[ωB97M-V/SMD//B3LYP-D4] Si–N bond cleavage by HF together with H₃O⁺ in the silicon nitride cluster model Si(NH₂)₃-N(SiH₃)₂ in aqueous solution, 3 further explicit waters, etchant at 1 mol/L, its parts already together, associative path (remark: this method missed its lab check): electronic energy of INT3 (adduct) relative to the separated reactants = -174.1 kJ mol⁻¹, electronic energy of the fourth transition state relative to the separated reactants (Si-F forms) = -147.3 kJ/mol, electronic energy ΔE of the fourth reaction intermediate (adduct) referenced to infinitely separated reactants = -258.1 kJ mol⁻¹, electronic energy of the fifth transition state relative to the separated reactants (2 H transfers) = -163.0 kJ/mol, ΔE_elec(separated reactants → adduct IM5) = -189.7 kJ mol⁻¹, electronic energy of the sixth transition state relative to the separated reactants (Si-N breaks) = -176.0 kJ/mol
[ωB97X-D3(BJ)] intermediate of the gas-phase ligand exchange IrCp(CO)2 + AlH3 → IrH(CO)2 + AlH2Cp, singlet, with both the old and the new bonds: r_Ir–C (bond cleaved in the reaction) = 2.30 Å, Mayer bond order of the Ir–C bond broken in the reaction = 0.76, r_Al–H (bond cleaved in the reaction) = 1.84 Å, Mayer bond order of the Al–H bond broken in the reaction = 0.34, iridium–hydrogen distance for the bond that the reaction forms = 1.67 Å, Ir–H Mayer BO (bond made in the reaction) = 0.57
[r²SCAN + T-matrix and Boltzmann transport] cubic gallium antimonide, Si_Sb, charge -1, no free-carrier scattering, 1e20 defects/cm³ (remark: this method missed its lab check on dopants that give free carriers): ⟨τ_ph-def⁻¹⟩ at 0.5 THz (mass difference only) = 0.032 ns⁻¹, ⟨τ_ph-def⁻¹⟩ at 1 THz (mass difference only) = 0.56 ns⁻¹, ⟨τ_ph-def⁻¹⟩ at 1.5 THz (mass difference only) = 5.3 ns⁻¹, ⟨τ_ph-def⁻¹⟩ at 2 THz (mass difference only) = 25 ns⁻¹, ⟨τ_ph-def⁻¹⟩ at 3 THz (mass difference only) = 14 ns⁻¹
[scalar-relativistic PBE0] neutral B atom interacting with a neutral Cd atom in vacuum, lowest electronic state found, relative to the separate atoms (remark: not checked against measurements): potential energy of interaction with the atoms 0.4 Å apart = 947.6 eV, potential energy of interaction with the atoms 0.45 Å apart = 696.3 eV, potential energy of interaction with the atoms 0.5 Å apart = 526.0 eV, potential energy of interaction with the atoms 0.6 Å apart = 307.5 eV, potential energy of interaction with the atoms 0.7 Å apart = 178.5 eV, potential energy of interaction with the atoms 0.8 Å apart = 106.1 eV